1. surface reaction Si$_{2}$H$_{6}$(ads) + F(ads) → SiH$_{3}$SiH$_{2}$(ads) + HF(ads) on Rh(111) bearing 9.9 preadsorbed F per nm², surface cell area 1.01 nm²: optB88-vdW//rev-vdW-DF2 (remark: not checked against measurements; it may split as it lands; an adsorbed state may be short-lived) reaction energy at infinite separation of the adsorbed species -1.88 eV
2. surface reaction ZrCl$_{4}$* → ZrCl$_{3}$* + Cl* on aluminum-terminated D023-ZrAl$_{3}$(110): r2SCAN+rVV10//rev-vdW-DF2 (remark: this method puts whole depositions too far uphill) reaction energy at infinite separation of the adsorbed species 0.55 eV
3. the reaction CH3CNCH2* → CH3C* + CH2N* on Al/Cu-terminated θ-CuAl2(101): RPBE//rev-vdW-DF2 (remark: not checked against measurements) reaction energy at infinite separation of the adsorbed species 0.51 eV
4. CH$_{3}$OH* dissociation to CH$_{2}$OH* + H* on O/Ru(10-15) with 8.9 O atoms/nm², surface cell area 1.35 nm²: rev-vdW-DF2 (remark: not checked against measurements; the search may have missed a lower arrangement of the layer) reaction energy at infinite separation of the adsorbed species 0.52 eV